First-principles data

LC-ωPBE-D3(BJ)/SMD//B3LYP-D4 predicts that the reaction in water of the NH2O⁻ anion with the silicon nitride model compound Si(NH2)2(OH)-NHSiH3 to break the Si–N bond (3 further explicit waters, etchant at 1 mol/L, associative path) (remark: this method missed its lab check; ωB97M-V's Si-N barriers are far below those from measured etch rates) has a Gibbs energy barrier at 25 °C (largest rise from the reactants or any minimum reached first) of 62.2 kJ/mol and a log10 of the Eyring rate per bond in s⁻¹ (25 °C, 1 mol/L of etchant) of 1.9.

r²SCAN-D4/SMD//B3LYP-D4 gives the aqueous cleavage of the Ge-N bond of Ge(OH)3-NHGeH3 (a cluster model of germanium oxynitride) by OH⁻ (3 further explicit waters, etchant at 1 mol/L, associative path) (remark: this method missed its lab check) a Gibbs energy barrier at 25 °C (largest rise from the reactants or any minimum reached first) of 27.5 kJ/mol and a log10 of the Eyring rate per bond in s⁻¹ (25 °C, 1 mol/L of etchant) of 8.0.